We ran r2SCAN+rVV10 with HSE06 band edges on the SnO2-terminated BaSnO₃(001)/Rh(111) interface and found that its electron barrier is 0.251 eV.

We ran r2SCAN+rVV10 with HSE06 band edges on a NbSe₂ contact to 1L-PtS₂ (remark: this method failed a lab check: a barrier's change between two contacts, against spectra) and found that its electron barrier is 1.39 eV and its hole barrier is 1.26 eV.